crystal; symmetry; case; method; remark; result
TiAu; P4/mmm; -; r²SCAN; -; density of states within about 0.4 eV of the Fermi energy 1.179 states/eV per atom
Mg4CdHgSe6; P1; -; r²SCAN; -; ΔE_mix vs. Cc Mg2CdSe3 and Cc Mg2HgSe3 0.095 meV atom⁻¹
Hg2Mo2O7; P2/c; Zn substituting for Hg, 1 in 8; r2SCANh; -; "calculated maximum bandgap in the neighbourhood of the Fermi energy 2.979 eV; calculated occupied-unoccupied gap 2.979 eV"
La2ScAg (110); P4mm; 10.0 Å thick film; r²SCAN; -; calculated bandgap 0.00 eV
Sn2CdTeS2; Cmcm; -; optB86b-vdW; doubtful: it includes the strain energy of another functional's geometry; ΔE_f -0.43 eV atom⁻¹
pyrite-type zinc dioxide (001); -; 4.9 Å thick film; r²SCAN; -; EA 3.09 eV
CaYNi2As2; P-3m1; -; HSE; -; density of states within about 0.4 eV of the Fermi energy 0.257 states/eV per atom
CuAl2-type iron digermanide; -; Sb-on-Ge substitution, substituted fraction x = 1/16; PBEsol+DMFT; -; "maximum long-time d-shell magnetic moment in the paramagnetic phase 0.982 μ_B; highest instantaneous on-site magnetic moment of the d electrons 1.924 μ_B"
TiTaCo2 (110); P4/mmm; 8.0 Å thick film; EAM (force field); -; surface formation energy 1.92 J/m²
Ru2Ni2Cu3 (11-20); R3m; 3.9 Å thick film; HSE; doubtful; magnetization M 0.67 μB/atom
ordered Mg0.25Cd0.75Se; P3m1; neutral missing Mg atom, supercell size: 32 atoms; GGA-PBEsol; doubtful: the moment doesn't fit the electron count, so bands are partly filled on this k-mesh; "net μ_spin per cell 0.711 μ_B; highest spin moment of any atom 0.125 μ_B"
Ca2C2At; C2/c; (010) surface, 4.2 Å film; GGA-PBEsol; -; work function φ 2.66 eV
CsVMo2O8 (10-10); P-3m1; 4.9 Å thick film; GGA-PBEsol; -; magnetization M 0.17 μB/atom
Ag2BrI; P63mc; sheet, 2 layers; r2SCAN+D3(BJ); doubtful; ionization potential 6.33 eV
Ga2I3; P21/c; -; HSE03; -; calculated direct band gap 2.588 eV
In3Al2PAs4; Imm2; (100) surface, 6.2 Å film; LDA; -; EA 4.85 eV
CsCaP; P4/nmm; -; GGA-PBEsol; -; "calculated maximum bandgap in the neighbourhood of the Fermi energy 1.545 eV; calculated occupied-unoccupied gap 1.545 eV"
In2CrAlO6; R3; Hg substituting for Al, 1 in 4; vdW-DF2; -; "net μ_spin per cell 11 μ_B; highest spin moment of any atom 2.756 μ_B"
Pd5AuIn6; P2/m; (001) surface, 7.0 Å film; r²SCAN; -; work function φ 4.48 eV
Ta2RuFe3; P63/mmc; neutral Ru-on-Fe antisite defect, supercell size: 36 atoms; r²SCAN; -; "density of states within about 0.4 eV of the Fermi energy 0.987 states/eV per atom; spin polarization ratio near the Fermi energy -1.00 %; net μ_spin per cell 39.09 μ_B; highest spin moment of any atom 2.551 μ_B"
Sr3Mg2; P4/mbm; Zr substituting for Sr (4-fold site), 1 in 18; HSE; doubtful; substitutional energy 2.34 eV
VMoSb4; Cm; -; optB88-vdW; -; density of states within about 0.4 eV of the Fermi energy 0.540 states/eV per atom
CsK2ScP2O8; P-3m1; Na-on-K substitution, substituted fraction x = 1/4; GGA-PBEsol; -; substitutional energy 0.46 eV
Ag3SnSe3; R-3; Ga-on-Sn substitution, substituted fraction x = 1/4; SOGGA; doubtful: it includes the strain energy of another functional's geometry; substitutional energy 0.27 eV
Pt5NiGe4; Amm2; -; HSE; -; density of states within about 0.4 eV of the Fermi energy 0.315 states/eV per atom
Ca4InSnGe4; P4/m; -; GGA-PBEsol; -; volume per atom 23.6 A^3/atom
ordered Cs0.75Rb0.25Br; I4/mmm; -; PBE0; -; "calculated maximum bandgap in the neighbourhood of the Fermi energy 6.111 eV; calculated occupied-unoccupied gap 6.111 eV"
Na4TlI5 (100); Immm; 9.1 Å thick film; HSEsol; -; calculated bandgap 3.63 eV
Hg2SeTe; Fdd2; -; HSE; -; calculated bandgap 0.00 eV
Hf5In3 (110); P4/mmm; 10.9 Å thick film; BEEF-vdW; -; density of states within about 0.2 eV of the Fermi energy 1.034 states/eV per atom
RuNi6Cu; P4/mmm; neutral missing Ru atom, 32-atom simulation cell, with respect to the elemental phases; MACE-MPA-0 (machine-learned potential); -; formation enthalpy 1.13 eV
Hf4VGa3 (100); I4/mcm; 10.4 Å thick film; r²SCAN; -; calculated bandgap 0.00 eV